First-principles data

CFKMnO3 (P-6c2) was studied in HSE06 (remark: not the ground state), where its computed maximum gap around the Fermi energy equals 4.468 eV, its computed energy of the lowest unoccupied state relative to the highest occupied state equals 4.468 eV and its maximum local spin moment equals 4.417 μ_B.
Within MVS, iron at the copper position in stannite CdCu2SiTe4 (1 in every 8 substituted) is found to have a total magnetic moment per cell of 3.012 μ_B and a maximum local spin moment of 2.985 μ_B.
A freestanding sheet of HfNbS8Sn2 (Pm) (layer number N = 1) was studied in r2SCAN+SOC (remark: doubtful: it includes the strain energy of another functional's geometry), where its heat of formation equals -0.95 eV per atom.
Within HSE06, CoH6LaSr(110) (F-43m) (10.3 Å thin film) (remark: doubtful) is found to have a computed band-gap energy of 0.37 eV.
A neutral C interstitial in Ti4ZnN2 (Cmcm) (42-atom cell, from the pure elements) was studied in PBEsol, where its formation enthalpy equals 1.20 eV.
Within r2SCAN, a neutral Sn-on-Pd antisite in Sc3Pd2NiSn3 (P-62m) (27-atom cell) is found to have a density of states within about 0.4 eV of the Fermi energy of 0.445 states/eV per atom.
Within HSE06, Cu2TiF6 (P-31m) is found to have a heat of formation of -2.50 eV per atom.
Within LDA, indium at the magnesium position (site 1 of 2) in HP-clinoenstatite MgO3Si (1 in every 12 substituted) (remark: doubtful: it includes the strain energy of another functional's geometry) is found to have a substitutional energy of 5.98 eV.
N5Sc4Y (I4/m) was studied in PBEsol, where its lowest zone-centre optic mode frequency (negative when imaginary) equals 200.7 1/cm.
Ag3PSe4 (I-42m) was studied in HSE06, where its computed maximum gap around the Fermi energy equals 1.278 eV and its computed energy of the lowest unoccupied state relative to the highest occupied state equals 1.278 eV.
Within HSE06, FrI3Zn(010) (Cmc21) (14.7 Å thin film) is found to have a computed smallest direct gap of 4.154 eV.
Bromine at the iodine position (next to 2 In, 3 Rb and 1 Tl) in I4InRb2Tl (P2/m) (1 in every 16 substituted) was studied in B3PW91, where its computed maximum gap around the Fermi energy equals 3.830 eV and its computed energy of the lowest unoccupied state relative to the highest occupied state equals 3.830 eV.